formula & space group & case & functional & result \\
\hline
4H-SiC & P63mc & Hg on Si's site, 4H polytype, charge 0, spin 1, on the hexagonal site of Si, about Cs symmetry & HSE06 hybrid DFT & net spin on all the C atoms 1.69 electrons; net spin on all the Hg atoms 0.21 electrons; net spin on all the Si atoms 0.10 electrons \\
C & #227 & N$_{C}$–Si$_{C}$ pair, 0 charge state, S = 1/2, symmetry close to Cs & PBEsol on HSE06 geometries & net spin on all the C atoms 0.81 electrons; net spin on all the N atoms 0.18 electrons; net spin on all the Si atoms 0.01 electrons \\